Compound  Space group  Method  Remark  E_f [eV atom⁻¹]  experimental value
GaAlInAs3  C2221, no. 20  PET-MAD-S 1.6 (machine-learned potential)  -  -0.5  -
anhydrite (CaSO4)  Cmcm  DFT-r2SCAN  -  -2.4  formation enthalpy = -1434.5 kJ/mol (298 K, anhydrous)
RuCoNbTi  Imma, no. 74  DFT-PBE  doubtful: it includes the strain energy of another functional's geometry  -0.3  -
Bi2Li9Sb  Immm, no. 71  LAK  doubtful: it includes the strain energy of another functional's geometry  -0.5  -